Simulation summary

Formula	Symmetry	Case	Method	Electron affinity [eV]
(11-20)-oriented SbPbAsO6 surface	#149	film 5.2 angstroms in thickness	r2SCAN	3.39
(11-20)-oriented ordered Cd0.5Zn0.5Se0.5Te0.5 surface	#156	film 8.5 angstroms in thickness	PBE+D3(BJ)	3.82